DFT results

rhombohedral RhLu3O6 in R-3 was studied in r²SCAN+rVV10, where its magnetic moment equals 0.00 μB per atom.
Within r2SCAN meta-GGA, trigonal Cs26B2P6Te7 in P-3 is found to have a V/N of 45.4 Å^3/atom.
hexagonal BaGeO3 in P63/mmc was studied in r2SCAN meta-GGA, where its formation energy per atom equals -2.39 eV per atom.
orthorhombic FeMn3B2(110) in Fmm2 was studied in r2SCAN meta-GGA, where its WF equals 4.02 eV.